Computed values

- SeF4 (space group P21): HSE06+D3(BJ) (remark: doubtful: this method may have relaxed the cell to another structure than the given one) calculated smallest direct gap 6.471 eV